Computed values

compound & space group & case & method & remark & result \\
\hline
AgGaS2 & R3m & on the lattice of AgAlS2 & LDA & - & directional harmonic mean hole mass ⟨1/m_h*⟩⁻¹ 0.554 m_0 \\
CaMgPH & R-3m & - & r²SCAN & - & directional harmonic mean hole mass ⟨1/m_h*⟩⁻¹ 0.427 m_0 \\
Ag2ZnSiSSe3 & Cm & +2.4% biaxial strain in the (001) plane, other dimensions held & GGA-PBEsol & doubtful & directional harmonic mean hole mass ⟨1/m_h*⟩⁻¹ 0.337 m_0 \\
Pb₂Ca₂Sb₂Se & I4/mmm & - & GLLB-SC & - & directional harmonic mean hole mass ⟨1/m_h*⟩⁻¹ 0.188 m_0 \\
RbHgTlCl₆ & P312 & constrained to the CsHgTlCl₆ lattice & HSE12s & doubtful & directional harmonic mean hole mass ⟨1/m_h*⟩⁻¹ 4.631 m_0 \\
BaRhO6I & P312 & at 15 GPa & LDA & - & directional harmonic mean hole mass ⟨1/m_h*⟩⁻¹ 3.613 m_0 \\
Sn₃Cl₄Br₂ & P3̄m1 & - & rev-vdW-DF2 & - & directional harmonic mean hole mass ⟨1/m_h*⟩⁻¹ 1.676 m_0 \\
bismuthinite (Bi₂S₃) & - & -2% uniaxial strain parallel to [001] & rev-vdW-DF2 & - & directional harmonic mean hole mass ⟨1/m_h*⟩⁻¹ 0.837 m_0; strain energy E_s 1.834 meV per atom; uniaxial stress (tension positive) -1.149 GPa \\
BaAg₂C₂O₆ & P3̄ & - & rev-vdW-DF2 & doubtful & directional harmonic mean hole mass ⟨1/m_h*⟩⁻¹ 2.959 m_0 \\
KMgBiI₆ & P312 & 3 GPa & PBEsol+D3(BJ) & - & directional harmonic mean hole mass ⟨1/m_h*⟩⁻¹ 0.860 m_0 \\
C10Br8N2 & P21/c & at 1 GPa & rVV10 & doubtful & directional harmonic mean hole mass ⟨1/m_h*⟩⁻¹ 2.700 m_0 \\
C₁₈H₄F₄N₄Se₄ & P1̄ & - & HSE06+D3 & doubtful & directional harmonic mean hole mass ⟨1/m_h*⟩⁻¹ 2.531 m_0 \\
InGaZnO4 & R3m & +4.5% shear strain between [11-20] and [1-100] & GGA-PBEsol & doubtful & directional harmonic mean hole mass ⟨1/m_h*⟩⁻¹ 1.025 m_0 \\
ordered AlTa₀.₅Nb₀.₅O₄ & Cm & - & GGA-PBEsol & - & directional harmonic mean hole mass ⟨1/m_h*⟩⁻¹ 2.713 m_0 \\
CsZnP & P6̄m2 & uniaxial strain ∥ [11̄00]: -2.4%, transverse dimensions constant & PBEsol+D3(BJ) & - & directional harmonic mean hole mass ⟨1/m_h*⟩⁻¹ 0.265 m_0; strain energy E_s 5.376 meV per atom; uniaxial stress (tension positive) -2.769 GPa \\
In2GaP2As & Cm & - & r²SCAN & - & directional harmonic mean hole mass ⟨1/m_h*⟩⁻¹ 0.147 m_0 \\
CsBr & Pm3̄m & constrained to the TlBr lattice & r²SCAN & - & directional harmonic mean hole mass ⟨1/m_h*⟩⁻¹ 0.839 m_0 \\
K₂SrZn₂Se₃S & P1 & P1 ordering, 44% unlike pairs & r²SCAN & - & directional harmonic mean hole mass ⟨1/m_h*⟩⁻¹ 0.826 m_0; configurational energy (Cm ordering taken as zero) -5.924 meV per atom \\
C10H4N4S4 & P21/c & at 4 GPa & r²SCAN+D3(BJ) & doubtful & directional harmonic mean hole mass ⟨1/m_h*⟩⁻¹ 0.803 m_0 \\
Mo4Te7Se & Cm & -3.6% biaxial strain in the (100) plane & r²SCAN & doubtful & directional harmonic mean hole mass ⟨1/m_h*⟩⁻¹ 0.876 m_0 \\
ZnNbVO₆ & Cm & -1% uniaxial strain parallel to [100] & LDA & - & directional harmonic mean hole mass ⟨1/m_h*⟩⁻¹ 1.617 m_0 \\
PdPbCl₆ & R3̄m & - & r²SCAN+rVV10 & - & directional harmonic mean hole mass ⟨1/m_h*⟩⁻¹ 1.790 m_0 \\
Li7TaO6 & R3 & - & LDA & doubtful: the differences between the cells may be largely numerical noise or rounding & directional harmonic mean hole mass ⟨1/m_h*⟩⁻¹ 1.166 m_0 \\
InSe & - & 2D sheet, +0.8% uniaxial strain along the shortest lattice vector & PBEsol+D3(BJ) & doubtful & directional harmonic mean hole mass ⟨1/m_h*⟩⁻¹ 3.782 m_0 \\
Zn4Sn3SiP8 & C2 & +1.2% biaxial strain in the (001) plane & GGA-PBEsol & - & directional harmonic mean hole mass ⟨1/m_h*⟩⁻¹ 0.177 m_0; strain energy E_s 2.906 meV per atom; average in-plane stress (σ_xx + σ_yy)/2 (tensile > 0) 1.873 GPa \\
KIrS₂ & R3̄m & - & SCAN & - & directional harmonic mean hole mass ⟨1/m_h*⟩⁻¹ 0.876 m_0 \\
KO & P6₃/mmc & - & LDA & doubtful & directional harmonic mean hole mass ⟨1/m_h*⟩⁻¹ 2.518 m_0 \\
zinc-blende BeSe & - & -1% (111) biaxial strain & LDA & - & directional harmonic mean hole mass ⟨1/m_h*⟩⁻¹ 0.345 m_0 \\
NaMgSbI₆ & P312 & - & GGA-PBEsol & doubtful & directional harmonic mean hole mass ⟨1/m_h*⟩⁻¹ 1.222 m_0 \\
CsHgAlCl₆ & P312 & - & SCAN & doubtful & directional harmonic mean hole mass ⟨1/m_h*⟩⁻¹ 5.202 m_0 \\
La₂TaN₃O & Immm & - & r²SCAN & doubtful & directional harmonic mean hole mass ⟨1/m_h*⟩⁻¹ 0.403 m_0 \\
Be₂BO₃H & R3̄c & under biaxial strain of +3% in the (0001) plane, other dimensions fixed & mTASK & - & directional harmonic mean hole mass ⟨1/m_h*⟩⁻¹ 1.784 m_0 \\